| formula | case | functional | remark | Ga 1s BE shift (initial state only) vs. mean Ga BE of the defect-free film [eV] | initial-state Ga 1s core-level shift (CLS) from the same atom's binding energy in the pristine structure [eV] |
|---|---|---|---|---|---|
| amorphous InGaZnO₄ | Ga atom (bonded to 5 O; 2.36 Å from the defect) at interstitial H (charge +1; as a hydroxyl; nearest metals Ga at 2.4 Å, Zn at 2.4 Å, Zn at 2.5 Å, Zn at 2.8 Å and Ga at 2.9 Å) | r2SCAN | not checked against measurements; a learned potential made the glass; without the cell's charged background, about 0.2 eV higher per unit of positive charge; with the core hole its sign may differ | 0.01 | 0.12 |
| amorphous Ga₂O₃ | Ga atom (bonded to 4 O; 3.69 Å from the defect) (the lower in shift of 2 such) at an O vacancy holding two H (charge +2; as one H on metal and a hydroxyl; the missing O was bonded to 4 Ga; nearest metals Ga at 1.8 Å, Ga at 2.1 Å, Ga at 2.2 Å, Ga at 2.4 Å and Ga at 3.3 Å) | r2SCAN | not checked against measurements; a learned potential made the glass; without the cell's charged background, about 0.2 eV higher per unit of positive charge; with the core hole its sign may differ | -0.14 | 0.13 |